Computed values

compound  space group  system  functional  result
(010)-oriented CGe4Sn surface  Cm, No. 8  3.8 Å film  PET-OMAD-S (machine-learned potential)  surface energy 0.7 J/m2
S3Sb6Se2Te4  Cm, No. 8  -  r2SCAN+rVV10  electron effective mass 0.16 m_e